First-principles data

When adsorbed Al(C5H7O2)I2 on the mixed Al–Sc-terminated (111) facet of Al₃Sc (acac: acetylacetonate) is calculated with rev-vdW-DF2, the zero-point energy change on adsorption is -0.04 eV, the net Bader charge on the adsorbate is -2.54 e, the work function change on adsorption (one adsorbate per 2.03 nm²) is -0.26 eV and the highest harmonic wavenumber of the adsorbate is 3067 cm-1.
We ran optB88-vdW//rev-vdW-DF2 on SiF3N(CH3)2 adsorbed on Si-terminated tetragonal WSi2(112) (remark: the same calculation in rev-vdW-DF2 missed its lab check on binding energies) and found that its harmonic free energy of adsorption at 10 Pa (200 °C) is 0.51 eV, its harmonic free energy of adsorption at 10 Pa (300 °C) is 0.79 eV and its harmonic free energy of adsorption at 10 Pa (400 °C) is 1.06 eV.
We ran transition-state theory on ωB97M-V//r2SCAN+rVV10 on (cyclopentadienyl)tris(dimethylamido)zirconium adsorbed on amorphous SiO₂ film surface with an areal OH density of 4.1/nm² (surface cell area 1.45 nm²) (remark: not checked against measurements; one patch of a glass that a learned potential made; the slab has a lower form) and found that its Arrhenius activation energy of molecular desorption (250 °C) is 1.23 eV, its log10 of the rate constant of molecular desorption in s⁻¹ (150 °C) is 6.8, its log10 of the rate constant of molecular desorption in s⁻¹ (250 °C) is 9.6, its log10 of the rate constant of molecular desorption in s⁻¹ (350 °C) is 11.5 and its log10 of the rate constant of molecular desorption in s⁻¹ (450 °C) is 12.8.
We ran GGA-PBEsol on the Σ39 (752)[-111] symmetric tilt grain boundary in CsCl-type IrAl (remark: not checked against measurements) and found that its grain boundary energy is 1.410 J/m².
We ran HSE06-D3(BJ)//r2SCAN+rVV10 on the reaction Hf(Me2amd)* + 3 F* → HfF3(Me2amd)(g) (Me2amd = N,N'-dimethylacetamidinate) at the added Hf atom (originally bonded to 6 F) on HfF₄(100) carrying one additional HfF₄ formula unit (1.52 nm² supercell) (remark: not checked against measurements) and found that its desorption energy of the etch product is 2.51 eV.
When the gas-phase reaction SiMe3(OEt) + HF → SiMe2F(OEt) + CH4 is calculated with ωB97M-V//PBE0-D3(BJ) (remark: not checked against measurements; the barrier from the reactants' complex may be much higher), the activation enthalpy at 298 K (one step, from separated reactants) is 123.6 kJ/mol, the Gibbs energy of activation at 298 K and 1 bar (one step, from separated reactants) is 169 kJ/mol, the Gibbs energy of activation at 500 K and 1 bar (one step, from separated reactants) is 200 kJ/mol and the Gibbs energy of activation at 700 K and 1 bar (one step, from separated reactants) is 231 kJ/mol.
When ThSi2-type yttrium disilicide (cell and coordinates from the r²SCAN meta-GGA) is calculated with r2SCAN + Boltzmann transport with a constant mean free path (remark: this method missed its lab check), the apparent carrier density from the size of the mean Hall coefficient at 295 K is 2.97 ×10²² cm⁻³ and the Hall mobility at 295 K per nm of mean free path is 1.70 cm²/(V s).
When CrO₂F → CrO₂ + F (gas phase) is calculated with B2GP-PLYP-D3(BJ)//ωB97X-D3(BJ) (remark: not checked against measurements; the double hybrid and the other functionals disagree; spin-contaminated), the bond dissociation energy at 0 K is 3.33 eV.
We ran RPBE on diffusion of interstitial H in cobalt in P6₃/mmc (FM state, at the energy maximum along the 3D migration path, H 3-fold coordinated to Co) (remark: rough, from a coarse k-mesh) and found that its relaxation volume is 3.1 Å³.
We ran LAK on r2SCAN geometries on an O atom (bonded to 1 In and 3 Zn; 3.26 Å from the defect) at an O vacancy holding one H (charge -1; as H on metal; the missing O was bonded to 1 In and 3 Zn; nearest metals Zn at 1.5 Å, Zn at 1.8 Å, In at 2.0 Å, Zn at 2.5 Å and Zn at 3.1 Å) in In-Zn-O in the amorphous phase (In:Zn at. ratio 1:3) (remark: such values missed their lab check; a learned potential made the glass; it may ionize in a larger cell; metals trap two of the electrons, and in HSE06 such forms are almost never as stable as charge +1; the sign means little, as η is near 1) and found that its quadrupole coupling C_Q of ¹⁷O is 2.97 MHz.
We ran PBE0-D3(BJ)/SMD//B3LYP-D4 with no outer waters on the aqueous conversion of [Pb(NH2OH)(OH)(H2O)4]⁺ (distorted pentagonal pyramidal, singlet, ligand bound by 1 amine N, protonated at O on N) to [Pb(NH2OH)(OH)(H2O)]⁺ (trigonal pyramidal, singlet, ligand bound by 1 amine N, protonated at O on N) (balanced by liquid water; ligand, in any protonation state: hydroxylamine) (remark: not checked against measurements) and found that its standard Gibbs energy change at 25 °C is -27.8 kJ/mol.
We ran r2SCAN+rVV10 on Rh3 adsorbed on single-layer 1T-SnS₂ (remark: this method missed its lab check; reactions weren't searched for, so a lower one may exist) and found that its energy of a form that breaks surface bonds, relative to the lowest intact form is -3.79 eV.
We ran HSE06 on r2SCAN geometries on an In atom (bonded to 5 O; 2.95 Å from the defect) at an O vacancy (charge 0; the missing O was bonded to 3 In; nearest metals In at 2.0 Å, In at 2.1 Å, In at 2.3 Å, In at 2.9 Å and Zn at 3.2 Å) in amorphous In-Ga-Zn-O (In:Ga:Zn = 10:1:1) (remark: such values missed their lab check, which had only other elements; a learned potential made the glass; it may ionize in a larger cell) and found that its quadrupole coupling C_Q of ¹¹⁵In is -175 MHz.
We ran r2SCAN + one-dimensional multiphonon theory with HSE06 coupling on a substitutional Ru dopant in diamond-cubic germanium (net magnetization 0 μB (q = 0), 1 μB (q = -1)) (remark: one charge would lose its carrier to a band; depends on the cell's size; such values missed their lab check badly, and real capture can be far faster) and found that its direct multiphonon capture cross-section at 300 K (electron capture at charge 0) is 1.5e-17 cm².
When an inhibitor layer of butanethiol (bound by BuSH + F* → C4H9S* + HF) on amorphous HfO2 with 6.7 F per nm² (1.19 nm² cell, 0.8 molecules per nm²) is calculated with r2SCAN+rVV10 (remark: one patch of a glass that a learned potential made; sensitive to the site; the slab has a lower form; this layer may not form), the mean length of the S-Hf bonds to the surface is 2.66 Å, the mean Bader charge of a molecule's largest adsorbed fragment is -0.57 e and the change in the cell's dipole moment from the uninhibited surface (positive if its positive end points outward) is 0.24 e Å.
When Al(C₂H₅)₂(a) → Al(C₂H₅)(a) + C₂H₅(a) at the Al-terminated RuAl(100) surface is calculated with RPBE//rev-vdW-DF2, the activation barrier from the adsorbed reactant is 0.63 eV.
We ran GGA-PBEsol on TiO₂ with a rutile-type crystal structure ((001) film coherently strained to SnO₂, space group I4̄, ideal rutile axes with a ≤ b) (remark: the same calculation in r2SCAN+rVV10 missed its lab check; r2SCAN+rVV10 missed a lab check of how strain shifts anatase's soft mode; undoped rutile TiO2 comes out much too soft) and found that its soft-mode frequency along a is 120 cm-1, its soft-mode frequency along b is 120 cm-1, its soft-mode frequency along c is 157 cm-1, its soft-mode share of the ionic permittivity along a is 0.56, its soft-mode share of the ionic permittivity along b is 0.56 and its soft-mode share of the ionic permittivity along c is 0.63.
When a W atom (in C12H31N4W; bonded to 4 N, and to O of the surface) of reacted W(NtBu)2(NMe2)2 (turned into C12H31N4W (with H from the slab, on O)) on am-Al₂O₃ with a surface OH concentration of 7.2 per nm² (at a coverage of 0.45/nm²) is calculated with PBEsol ΔSCF on r2SCAN+rVV10 geometries (remark: its lab check passed, but had no case like this; one small patch, and a learned potential made the glass; the surface is metastable, as it has a lower form; its calibration, in a metal, may not carry over; other products may be lower; less sure for a transition metal in a compound), the core-level W 4f7/2 binding energy (from the vacuum level of the adsorbate-free surface, calibrated to one measured line) is 38.47 eV.
When NH₃ on Ru/Si-terminated RuSi(110) (CsCl prototype) is calculated with RPBE//rev-vdW-DF2 (remark: the same calculation in rev-vdW-DF2 missed its lab check), the adsorption energy (negative if bound) is -0.51 eV.
We ran HSE06 on a Ge DB backed by three Ge atoms near the Ge(001)/HfO₂ interface (0.7 Å into the Ge from interface 2, the lower (001) face of Ge against HfO2, total charge +1, reaction: Ge-H + H on an anion → bare Ge + H2) (remark: one path at one site in one model; the end was held apart, and is no minimum; the H2 is bound to the site; a doubtful saddle; no saddle lies above both ends; not checked against measurements) and found that its reverse barrier is 0.00 eV.
We ran r2SCAN-D4/SMD//B3LYP-D4 on the aqueous cleavage of the Si-O bond of Si(OH)2-O in the ring Si(OH)2O(Si(OH)2O)3 (a cluster model of SiO2) by HF with H3O⁺ (explicit solvation by 3 extra waters, 1 molar etchant in preassociated form, associative channel, distinct from the lowest channel identified) (remark: this method missed its lab check) and found that its Gibbs energy barrier at 25 °C (largest rise from the reactants or any minimum reached first) is 40.6 kJ/mol.
When Hf₀.₅Zr₀.₅O₂, polar orthorhombic Pca21 structure, O sublattice 1.56% vacant with no charge compensation ((111) film, 0% epitaxial strain, one Hf₁₆Zr₁₆O₆₃ SQS supercell) is calculated with r2SCAN+rVV10 (remark: not checked against measurements), the mean static permittivity (at fixed strain) is 22.9, the static permittivity normal to the film (at fixed strain) is 23.2, the mean optical permittivity is 5.09, the static permittivity along the long axis a (at fixed strain) is 20.2, the static permittivity along b (at fixed strain) is 24.8 and the static permittivity along the polar axis c (at fixed strain) is 23.9.
When Gd-doped polar orthorhombic HfO₂ (Pca2₁) with Gd on 6.25% of cation sites and charge-compensating vacancies on 1.56% of O sites (coherently strained (001) film, -2% biaxial, disorder represented by one Hf₃₀Gd₂O₆₃ quasirandom cell, single ferroelectric domain, 1-axis long, 3-axis parallel to the fluorite-referenced polarization) is calculated with r²SCAN (remark: not checked against measurements), the piezoelectric constant e33 is -0.75 C/m², the piezoelectric constant e31 is -0.87 C/m², the piezoelectric constant e32 is -1.45 C/m², the piezoelectric constant e15 is -0.04 C/m² and the piezoelectric constant e24 is 0.74 C/m².
When the gas-phase reaction BMe2(StBu) → BMe2 + StBu is calculated with a collision-limit estimate on r2SCAN-D4//PBE0-D3(BJ) (remark: not checked against measurements), the log10 of an upper bound on the high-pressure rate constant in s⁻¹ (200 °C) is -26.3, the log10 of an upper bound on the high-pressure rate constant in s⁻¹ (300 °C) is -18.3 and the log10 of an upper bound on the high-pressure rate constant in s⁻¹ (400 °C) is -12.6.
We ran HSE06 on r2SCAN+rVV10 geometries on B3-type AlN with Sc at 16.7% cation-site occupancy (zero stress, one Al₄₀Sc₈N₄₈ special quasirandom structure (SQS)) (remark: not checked against measurements) and found that its energy relative to the wurtzite phase is 68.3 meV per formula unit.
When polar orthorhombic (Pca21) ZrO₂ with Ce on 12.5% of the cation sites (coherently strained (111) film, +2% biaxial, disorder represented by one Zr₂₈Ce₄O₆₄ quasirandom cell, single ferroelectric domain, 1-axis long, 3-axis parallel to the fluorite-referenced polarization) is calculated with GGA-PBEsol (remark: not checked against measurements), the elastic constant C44 is 69 GPa, the elastic constant C55 is 54 GPa and the elastic constant C66 is 85 GPa.
We ran r²SCAN on volume diffusion of Cu in fcc Al (remark: this method missed its lab check) and found that its activation energy including any defect formation is 1.39 eV.
When Zn at the [11̄0]-tilt Σ3 (112) coherent twin boundary in body-centered cubic Mo (on Mo sites, solute coverage 8.22 atoms/nm²) is calculated with r2SCAN + Landauer transport (remark: this method missed its lab check on pure metals' clean boundaries; may not be converged), the specific resistance added to the clean boundary's is 0.398 fΩ m², the specific resistance is 1.06 fΩ m², the mean electron reflection probability is 55.9 % and the Landauer conductance per area is 0.5285 ×10¹⁵ S/m².
We ran transition-state theory on r2SCAN+rVV10 on tetrakis(dimethylamido)hafnium adsorbed on a full inhibitor layer of hexamethyldisilazane (bound by SiMe3(NHSiMe3) → Si2C6H18N* + ½ H2; 1.9 per nm²) on Ru (0001), bare (surface cell area 1.57 nm²) (remark: not checked against measurements; with estimated vibrations) and found that its log10 of the rate constant of molecular desorption in s⁻¹ (150 °C) is 12.0.
We ran PBEsol ΔSCF on r2SCAN+rVV10 geometries on a Br atom (bonded to Si of the surface) of reacted SiBr4 (split into Br3Si (on Si) and Br (on Si)) on bare Si(100), with buckled dimers (p(2×2)) (coverage 0.85 per nm²) (remark: not checked against measurements; other products may be lower) and found that its core-level Br 3d5/2 binding-energy shift (relative to Br bonded to Si in gaseous SiBr4) is -2.40 eV.
When gaseous SiF2(NHtBu) (name: (tert-butylamido)difluorosilicon) is calculated with binary-encounter-Bethe (BEB) theory on Hartree-Fock orbitals with an ωB97M-V threshold (remark: not checked against measurements), the electron-impact ionization rate coefficient (Maxwellian electrons, kT = 2 eV) is 2.9e-16 m³/s, the electron-impact ionization rate coefficient (Maxwellian electrons, kT = 3 eV) is 2.3e-15 m³/s, the electron-impact ionization rate coefficient (Maxwellian electrons, kT = 5 eV) is 1.6e-14 m³/s and the electron-impact ionization rate coefficient (Maxwellian electrons, kT = 10 eV) is 9.3e-14 m³/s.
When a Zn atom (bonded to 4 O; to 5 O without the defect; 2.58 Å from the defect) at an O vacancy holding one H (charge +1; as H on metal; the missing O was bonded to 2 In and 2 Zn; nearest metals Zn at 1.8 Å, In at 2.2 Å, Zn at 2.6 Å, In at 3.1 Å and Ga at 3.1 Å) in amorphous In-Ga-Zn-O (In:Ga:Zn = 3:1:1) is calculated with r²SCAN (remark: not checked against measurements; a learned potential made the glass; without the cell's charged background, about 0.2 eV higher per unit of positive charge; with the core hole its sign may differ), the initial-state Zn 1s binding-energy shift (relative to its element's mean in the defect-free film) is 0.04 eV and the initial-state Zn 1s binding-energy shift (relative to the same atom without the defect) is 0.14 eV.